free-standing La$_2$O$_3$ (01-11) thin film of 6 cation layers (hexagonal, P-3m1), indexed on a 3.9 × 3.9 × 6.1 Å cell, at +2% biaxial strain, bare by HSE06 on r2SCAN+rVV10 geometries (remark: not checked against measurements) => surface energy γ (mean of both faces, relative to the equally strained crystal) 0.7 J m-2, energy relative to the bulk hexagonal (P-3m1) phase without strain 216.7 meV per cation, energy of the equally strained crystal that it was cut from relative to the bulk hexagonal (P-3m1) phase without strain 6.3 meV per cation, size of the vacuum-level shift from one face to the other 0.00 eV